Within PBEsol, the (110) surface of ScTiCo2 (space group Fm-3m) (4.3 Å film) is found to have a specific surface energy of 1.71 J/m². A (001) slab of Ge1 Hf1 V1 (space group P4/nmm, no. 129) (film 14.4 angstroms in thickness) was studied in r2SCAN+SOC, where its electron work function equals 2.83 eV. The (100) surface of Au3Al2 (space group Pnma) (11.9 Å film) was studied in r²SCAN, where its electron work function equals 4.41 eV. Within HSE06, a (001) slab of Ge2 Si3 (space group C2/c, no. 15) (9.3 Å slab, dangling bonds saturated with H) is found to have a calculated energy band gap of 2.01 eV. Within r2SCAN+D3(BJ), P incorporated on the Se sublattice (P_Se) in Mo1 S3 Se1 W1 (space group P-3m1, no. 164) (1 of 6 replaced) is found to have a substitution energy of 1.33 eV. Within MS0, a (100) slab of Ba1 Co2 Ge2 (space group I4/mmm, no. 139) (film 4.0 angstroms in thickness) (remark: doubtful) is found to have an electron spin polarization in an energy window around EF of 31.43 %. Cl incorporated on the S sublattice (Cl_S) (next to 3 Cu and 1 Si) in Cu2 S3 Si1 (space group Cm, no. 8) (1 of 18 replaced) was studied in LDA (remark: doubtful: the moment doesn't fit the electron count, so bands are partly filled on this k-mesh), where its net spin magnetization integrated over the cell equals 0.886 Bohr magnetons and its maximum local spin moment equals 0.150 Bohr magnetons. Within LDA, Sn incorporated on the In sublattice (Sn_In) in TiAl3-type Pd3In (space group I4/mmm, no. 139) (1 of 8 replaced) (remark: doubtful: the average over energy may be far from the value at the Fermi level itself, and can even change the other way) is found to have an average DOS within approximately ±0.4 eV of the Fermi level of 0.514 states/eV per atom. A (110)-oriented film of O3 Sr1 Tc1 (with a thickness of about 10 Å, orientation given in the ordered crystal's own axes) was studied in r²SCAN, where its ionization energy equals 3.85 eV. Within r²SCAN, In3Ga4P4As3 (space group R3m) is found to have a unit-cell parameter a of 4.053 Å and a lattice constant c of 69.83 Å. Within PBEsol, a (11-20) slab of Gd1 P1 Pt1 (space group P-6m2, no. 187) (film 8.2 angstroms in thickness) is found to have a specific surface energy of 1.56 J/m². Within PBEsol, the (100) surface of BaPt2Ga2 (space group P4/nmm) (6.7 Å film) (remark: doubtful) is found to have an average DOS within approximately ±0.2 eV of the Fermi level of 0.415 states/eV per atom. Within PBEsol, a (10-10)-oriented film of Mg1 O3 Zn2 (~10 Å thick ({211} of the parent cubic lattice), outermost Zn replaced by Sn) is found to have an ionization energy of 5.32 eV. Within PBEsol, Al5 Co2 Rh2 Ru1 (space group P2/m, no. 10) is found to have a formation energy from the elements of -0.83 eV/atom. Within PBEsol, Ag1 S7 Sc5 Se1 (space group R3m, no. 160) is found to have an atomic volume of 21.8 A^3/atom. Within r²SCAN, a (101) slab of Bi1 O2 Pr2 (space group I4/mmm, no. 139) (film 3.8 angstroms in thickness) is found to have an average DOS within approximately ±0.2 eV of the Fermi level of 0.473 states/eV per atom and a maximum local spin moment of 1.890 Bohr magnetons. The (10-11) surface of Cu2Ni3Ge2 (space group R-3m) (10.1 Å film) was studied in r²SCAN, where its average DOS within approximately ±0.2 eV of the Fermi level equals 0.599 states/eV per atom. A (110) slab of Al1 Cl6 Fr2 K1 (space group Fm-3m, no. 225) (film 15.0 angstroms in thickness) was studied in N12-SX, where its calculated minimum vertical band gap equals 5.259 eV. A (10-10) slab of Ge1 In1 O3 (space group P-31m, no. 162) (film 13.9 angstroms in thickness) was studied in HSE06, where its specific surface energy equals 1.06 J/m². A (100) slab of Au1 Nb1 Ru1 (space group Cmcm, no. 63) (film 4.6 angstroms in thickness) was studied in vdW-DF, where its average DOS within approximately ±0.2 eV of the Fermi level equals 0.937 states/eV per atom. Pt incorporated on the Si sublattice (Pt_Si) in chalcopyrite magnesium silicon arsenide (space group I-42d, no. 122) (1 of 16 replaced) was studied in WC (remark: doubtful: the moment doesn't fit the electron count, so bands are partly filled on this k-mesh), where its net spin magnetization integrated over the cell equals 1.5 Bohr magnetons and its maximum local spin moment equals 0.404 Bohr magnetons. The neutral La self-interstitial (La_i) in Au6 La1 Si2 (space group P4/mmm, no. 123) (36-atom supercell, referenced to the pure elements) was studied in HSE06 (remark: doubtful: it includes the strain energy of another functional's geometry), where its defect formation enthalpy ΔHf equals 2.27 eV. Within PBE0-1/3, As2 Ba3 S8 (space group P-3m1, no. 164) is found to have an optical absorption threshold at 10 per micron of 5.116 eV, a R(589 nm) of 13.52 %, a refractive index n (λ = 589 nm) of 2.163, an optical constant k at λ = 589 nm of 0.000, a refractive index n (λ = 193 nm) of 2.896 and an optical constant k at λ = 193 nm of 0.845. Within r2SCAN+SOC, the (110) surface of RuIr5 (space group P4/mmm) (3.8 Å film) is found to have a calculated energy band gap of 0.00 eV.